DFT results

compound & symmetry & system & functional & result \\
\hline
La2P3N7 & C2/c, #15 & hole carriers & HSE06 + spin-orbit coupling & thermoelectric power at 900 K and a carrier density of 1e+18 cm⁻³ 794 μV/K; thermoelectric power at 900 K and a carrier density of 1e+19 cm⁻³ 595 μV/K; thermoelectric power at 900 K and a carrier density of 1e+20 cm⁻³ 398 μV/K; thermoelectric power at 900 K and a carrier density of 1e+21 cm⁻³ 203 μV/K \\
PtSiS & Pca2_1, #29 & at 600 K & r²SCAN & median mean free path of heat-carrying phonons 87 nm; median phonon group velocity (heat-carrying modes) 2.8 km s⁻¹; τ_median of heat-conducting phonons 30 ps \\
MgCdSn2As4 & I-4 & holes & HSE06 + spin-orbit coupling & thermoelectric power at 900 K and a carrier density of 1e+18 cm⁻³ 574 μV/K; thermoelectric power at 900 K and a carrier density of 1e+19 cm⁻³ 445 μV/K; thermoelectric power at 900 K and a carrier density of 1e+20 cm⁻³ 258 μV/K; thermoelectric power at 900 K and a carrier density of 1e+21 cm⁻³ 113 μV/K \\
Ba6Te3Se2S & C2/m, #12 & at 300 K & r2SCAN+rVV10 & lattice thermal conductivity κL in the a direction 4.2 W/(m·K); lattice contribution to the b-axis thermal conductivity 3.9 W/(m·K); κph ∥ c 3.8 W/(m·K) \\